{"formula": "WB4", "sg": "No. 194", "case": "(0001) facet, B termination above B and W", "xc": "r2SCAN", "B surface-atom displacement along the outward normal, referenced to the slab center [Å]": -0.14}